Formula	Symmetry	Case	Functional	Remark	Result
GaAs	F-43m	silicon on the gallium sublattice at the Ga-core Lomer dislocation, Burgers vector 1/2⟨110⟩, line along ⟨110⟩, glide plane (001), core structure: 5/7 ring, one defect per 16.0 Å of line	r²SCAN	this method missed its lab check in Si; the clean dislocation would itself be charged; includes the potential of a charged line, which depends on the cell; the crystal between the cell's cores is strongly sheared	binding energy to the dislocation in charge state +1 (positive = attractive) 1.01 eV
dissociation step *Pt(PF₃)₂ → *Pt(PF₃) + *PF₃ on the (111) facet of Pt	-	-	optB88-vdW//rev-vdW-DF2	this method puts whole depositions too far uphill	ΔEr (each adsorbed species calculated separately) -0.05 eV
a-InGaO (In:Ga = 1:1)	-	metal with a share of the trapped electrons at an O vacancy holding one H (charge -1; with two electrons trapped on metals)	LAK ΔSCF on r²SCAN geometries	not checked against measurements; a learned potential made the glass; without the cell's charged background, about 0.2 eV higher per unit of positive charge; some sites may ionize in a larger cell; some sites aren't minima in HSE06; some sites include a lasting rearrangement of the glass; most sites are probably less stable than at charge +1	mean Ga 2p core-level binding-energy shift over 24 Ga sites (relative to the Ga mean in the defect-free film) -0.57 eV; Ga 2p CLS (min. of 24 Ga sites, site BE minus average Ga BE in the defect-free film) -1.24 eV; Ga 2p BE shift vs. the defect-free film's Ga mean (highest of 24 sites occupied by Ga) 0.16 eV; Ga 2p XPS binding-energy shift from the element's average in the defect-free film (mean over the 15 sites 3-fold coordinated by O) -0.51 eV; Ga 2p XPS binding-energy shift from the element's average in the defect-free film (mean over the 6 sites 4-fold coordinated by O) -0.77 eV; mean In 3d core-level binding-energy shift over 36 In sites (relative to the In mean in the defect-free film) -0.47 eV
Si–Ge bond oxidation in Si(GeH₃)(OH)₂-GeH₃ (SiGe model cluster) by aqueous HO₂⁻	-	multistep oxidation pathway, [etchant] = 1 M, without additional explicit water	r²SCAN-D4/SMD//B3LYP-D4	this method missed its lab check; with so few waters the barrier may be far off; ωB97M-V's barriers for Ge and SiGe are far above those from measured etch rates	overall free-energy barrier ΔG‡ (25 °C, largest climb from the reactants or any earlier minimum) 36.7 kJ/mol; decadic logarithm of the Eyring–Polanyi rate per bond in s⁻¹ at 25 °C with etchant at 1 mol dm⁻³ 6.4
entrance-channel complex of the gas-phase Ta(CH₃O)₂Br₃ + CH₃OH → Ta(CH₃O)₃Br₂ + HBr protolysis	-	spin-zero state	ωB97M-V//ωB97X-D3(BJ)	not checked against measurements	H(298 K) − ΣH(free reactants, 298 K) -88.2 kJ/mol
amorphous In₃GaZn₂O₈ with an amorphous Al₂O₃ overlayer	-	In vacancy with added 2 H (charge -1; 2.0 Å into the amorphous In3GaZn2O8 from the interface; nearest its centre are H at 1.2 Å, H at 1.3 Å and O at 1.9 Å) in a stack	PBEsol on HSE06 geometries	atoms' shifts narrowly missed their lab check; one small model of the interface	O 1s ΔBE due to the defect (initial state, single atom, r = 4.1 Å from the defect centre) -0.06 eV
Se_N at an interfacial N dangling bond with Ga2Al back-bonds in Si₃N₄ on the polar faces of Al₀.₂₅Ga₀.₇₅N	-	depth 1.1 Å in the Al₀.₂₅Ga₀.₇₅N, N-polar (000-1) face against Si₃N₄, interface 2	HSE	one site in one model; shallow levels aren't counted	lowest-energy charge state over the entire Al₀.₂₅Ga₀.₇₅N bandgap 0.00 e
near-interfacial V_O in an amorphous Al₂O₃/SiO₂ bilayer, both layers amorphous	-	depth in a-Al₂O₃ = 5.2 Å, relative to interface 1	TASK	one site in one model; includes a wider rearrangement of the stack; the carrier is trapped on other atoms nearby; the same calculation in HSE06 missed its lab check	(0/-2) charge transition level above the a-Al₂O₃ VBM 4.78 eV